- CdIn4As4Se in No. 160, S substituting for As (S(As)) (site 1 of 4), on 1 of 16 sublattice sites: r²SCAN+rVV10 calculated HOMO-LUMO energy gap ΔEHL 0.000 eV
- In3Ga2AlSb6 in P2, Mg substituting for Ga, 1 in 4: PBEsol calculated HOMO-LUMO energy gap ΔEHL 0.000 eV
- Be2PN3 in No. 36, Se substituting for N (Se(N)) (next to 3 Be and 1 P), on 1 of 18 sublattice sites: HSE06 calculated HOMO-LUMO energy gap ΔEHL 1.243 eV, maximum local spin moment 0.146 μB
- HfO2 in No. 60, N substituting for O (N(O)), on 1 of 16 sublattice sites: revPBE0 calculated HOMO-LUMO energy gap ΔEHL 3.638 eV, total spin magnetic moment of the cell 1 μB, maximum local spin moment 0.714 μB
- In3GaPAs3 in P1, neutral In vacancy (next to 2 As and 2 P), 32-atom cell: LDA calculated HOMO-LUMO energy gap ΔEHL 0.000 eV
- Li7AuN2 in No. 65, Si substituting for N (Si(N)), on 1 of 12 sublattice sites: mBEEF (remark: doubtful: the moment doesn't fit the electron count, so bands are partly filled on this k-mesh) calculated HOMO-LUMO energy gap ΔEHL 0.000 eV
- ordered PbS0.625Se0.375 in No. 2, neutral Pb antisite on the Se site (Pb(Se)) (site 2 of 2), 32-site supercell: PBEsol calculated HOMO-LUMO energy gap ΔEHL 0.000 eV
- Ge5Si7 in No. 6, neutral Si vacancy (V(Si)) (site 6 of 7), 24-site supercell: PBEsol calculated HOMO-LUMO energy gap ΔEHL 0.000 eV
- Li3PS4 in Pmn21, neutral P-on-S antisite (site 1 of 3), 32-atom cell: PBE0 calculated HOMO-LUMO energy gap ΔEHL 2.404 eV, total spin magnetic moment of the cell 1 μB, maximum local spin moment 0.356 μB
- GaAl6P2As5 in No. 44, neutral Al vacancy (V(Al)) (site 1 of 6), 28-site supercell: MVS calculated HOMO-LUMO energy gap ΔEHL 0.000 eV
- ScAuSnS2Se in No. 63, Pb substituting for Au (Pb(Au)), on 1 of 6 sublattice sites: HSE06 calculated HOMO-LUMO energy gap ΔEHL 0.000 eV
- Ga6AlAs4Sb3 in No. 8, Bi substituting for Sb (Bi(Sb)) (site 3 of 3), on 1 of 9 sublattice sites: r²SCAN-L calculated HOMO-LUMO energy gap ΔEHL 0.000 eV
- chalcopyrite AgAlS2, Ru substituting for Al (Ru(Al)), on 1 of 10 sublattice sites: r2SCAN calculated HOMO-LUMO energy gap ΔEHL 0.308 eV
- ordered Ga1.5Al0.5NP in No. 38, neutral Al antisite on the Ga site (Al(Ga)) (site 2 of 2), 32-site supercell: optB88-vdW calculated HOMO-LUMO energy gap ΔEHL 0.000 eV
- NiPtO3 in No. 148, Cl substituting for O (Cl(O)), on 1 of 24 sublattice sites: HSE06 (remark: not the ground state) calculated HOMO-LUMO energy gap ΔEHL 1.991 eV, total spin magnetic moment of the cell 15 μB, maximum local spin moment 1.734 μB
- monoclinic As2Te3, Ga substituting for Te (Ga(Te)) (site 1 of 3), on 1 of 18 sublattice sites: rev-vdW-DF2 calculated HOMO-LUMO energy gap ΔEHL 0.000 eV
- In3Ga3PSb5 in No. 6: LDA (remark: doubtful: the k-points may have missed a band edge, or a crossing of bands) calculated HOMO-LUMO energy gap ΔEHL 0.082 eV
- ordered Ga0.75Al0.25P in No. 24, neutral P vacancy (V(P)) (next to 4 Ga), 32-site supercell: r²SCANh calculated HOMO-LUMO energy gap ΔEHL 0.000 eV, maximum local spin moment 0.082 μB
- Sc7NiBr12 in No. 148: HSE06 calculated HOMO-LUMO energy gap ΔEHL 1.106 eV, maximum local spin moment 0.546 μB
- B1 AgCl, Pt substituting for Ag (Pt(Ag)), on 1 of 16 sublattice sites: r²SCAN+rVV10 calculated HOMO-LUMO energy gap ΔEHL 0.238 eV
- Hg2ZnTe3 in No. 156, In substituting for Hg (In(Hg)) (site 1 of 2), on 1 of 8 sublattice sites: OFR2 calculated HOMO-LUMO energy gap ΔEHL 0.000 eV
- ordered Ga0.625Al0.375As0.25Sb0.75 in No. 6, neutral Sb antisite on the Ga site (Sb(Ga)) (site 5 of 5), 32-site supercell: rSCAN calculated HOMO-LUMO energy gap ΔEHL 0.000 eV
- plumboselite (Pb3SeO5) in No. 36, In substituting for Se (In(Se)), on 1 of 4 sublattice sites: DD-r²SCANH calculated HOMO-LUMO energy gap ΔEHL 1.927 eV, total spin magnetic moment of the cell 1 μB, maximum local spin moment 0.343 μB
- InGa3AsSb3 in Pmm2, neutral As vacancy, 32-atom cell: r2SCAN calculated HOMO-LUMO energy gap ΔEHL 0.000 eV
- zinc-blende GaAs in No. 216, Sb substituting for Ga (Sb(Ga)), doped with 12.5% antimony: optB86b-vdW calculated HOMO-LUMO energy gap ΔEHL 0.000 eV
- stannite Cu2HgGeS4 in No. 121, Re substituting for Cu (Re(Cu)), on 1 of 8 sublattice sites: r²SCAN+rVV10 (remark: doubtful: the moment doesn't fit the electron count, so bands are partly filled on this k-mesh) calculated HOMO-LUMO energy gap ΔEHL 0.000 eV
- SiS2 in No. 14, Pt substituting for Si (Pt(Si)), on 1 of 12 sublattice sites: HSE06+D3(BJ) calculated HOMO-LUMO energy gap ΔEHL 1.689 eV
- SrTiF6 in Fm-3m, V substituting for Ti, 1 in 4: HSE06 calculated HOMO-LUMO energy gap ΔEHL 3.331 eV, total spin magnetic moment of the cell 1 μB, maximum local spin moment 0.956 μB
- SrSnO3 in No. 74, Ru substituting for Sn (Ru(Sn)), on 1 of 6 sublattice sites: HSE06 calculated HOMO-LUMO energy gap ΔEHL 1.953 eV, total spin magnetic moment of the cell 2 μB, maximum local spin moment 1.345 μB
- In4Al7GeAs10Sb2 in No. 6, closely spaced dopants: HSE06 calculated HOMO-LUMO energy gap ΔEHL 0.000 eV
- chalcopyrite CdGeP2, Co substituting for Ge (Co(Ge)), on 1 of 8 sublattice sites: optPBE-vdW calculated HOMO-LUMO energy gap ΔEHL 0.000 eV
- ordered Mg0.4Cd0.6Se0.4Te0.6 in No. 119, Na substituting for Mg (Na(Mg)), on 1 of 6 sublattice sites: DD-PBE0 calculated HOMO-LUMO energy gap ΔEHL 0.000 eV